We ran optB88-vdW//rev-vdW-DF2 on the reaction Ru(CH3C(CH2)CHC(CH2)CH2)(dmpd)* → Ru(dmpd)* + CH3C(CH2)CHC(CH2)CH2* on Ru(10-15) (dmpd: 2,4-dimethylpentadienyl) (remark: the same calculation in rev-vdW-DF2 missed its lab check; only an estimate, as no saddle converged) and found that its intrinsic activation energy of the surface step, from the adsorbed reactant is 0.64 eV.